[r2SCAN on HSE06 geometries] c-BN, B vacancy (V_B), q = -1, S = 1, approx. Cs point group: sum of B atomic spin populations = -0.05 electrons, sum of N atomic spin populations = 2.05 electrons
[HSE06] α-quartz SiO2 in P3221, B on Si's site next to P on Si's site, charge -1, spin 1/2, about C1 symmetry (remark: this charge is never the stable one): sum of B atomic spin populations = 0.00 electrons, sum of O atomic spin populations = 0.47 electrons, sum of P atomic spin populations = 0.51 electrons, sum of Si atomic spin populations = 0.01 electrons
[r2SCAN on HSE06 geometries] 3C-CSi in F-43m, No. 216, substitutional B on the C site (B_C), 3C stacking, S = 1 center with charge +1, roughly C_3v-symmetric (remark: the ground state is unsure): sum of B atomic spin populations = 0.54 electrons, sum of C atomic spin populations = 1.14 electrons, sum of Si atomic spin populations = 0.32 electrons
[r2SCAN on HSE06 geometries] c-Si, Cr–B complex (Cr_i–B_Si), q = +1, S = 2, approx. Cs point group: sum of B atomic spin populations = 0.03 electrons, sum of Cr atomic spin populations = 3.42 electrons, sum of Si atomic spin populations = 0.55 electrons
[r2SCAN on HSE06 geometries] β-N4Si3 in P6_3/m, No. 176, B–B complex (B_Si–B_Si), q = -1, S = 1/2, approximate Cs symmetry: sum of B atomic spin populations = -0.03 electrons, sum of N atomic spin populations = 1.02 electrons, sum of Si atomic spin populations = 0.00 electrons